Computed values

According to HSE06, an added W atom (bonded to 5 O at 1.74 to 2.22 Å; 6.2 Å into the amorphous InGaZnO4 from the interface) at W on Ga's site with added H (charge +4; 6.8 Å into the amorphous InGaZnO4 from the interface) in a stack of SiO2 on InGaZnO4 (both amorphous) (remark: one small model of the interface; includes a wider rearrangement of the stack; an unsure alignment) has a ground-state W partial charge from intrinsic atomic orbitals of 2.02 e.